Calculated properties

Crystal	Space group	System	Theory	Result
In₄Al₃As₂Sb₅	R3m, no. 160	uniaxially strained by +3% along [0001]	BEEF-vdW	lowest zone-center optical phonon frequency (negative if imaginary) 22.51 cm^-1
Al2Ga2N3P	Cm	-	PET-MAD-S 1.6 (machine-learned potential)	Voigt–Reuss–Hill shear modulus 87.72 GPa; Hill-averaged Young's modulus 222.1 GPa; maximum zone-centre phonon frequency ω_max of the modelled cell 644.4 cm^-1; formation energy referenced to the Cm phases of Ga₄N₃P and Al₄N₃P -29.42 meV per atom; Poisson's ratio from the Hill-averaged bulk and shear moduli 0.266; HV (empirical estimate) 13.25 GPa